Computed values

Compound  Space group  Method  Remark  Bulk-to-shear modulus ratio  Longitudinal sound velocity [km/s]  Shear wave velocity [km/s]  Average sound speed v_avg [km/s]  Debye temperature (ΘD) [K]  κ_min [W/(m K)]
Ba5Rh2Zn5  C2/m  r2SCAN  metallic, and in good metals electrons carry most of the heat  2.08  2.73  1.48  1.65  156  0.32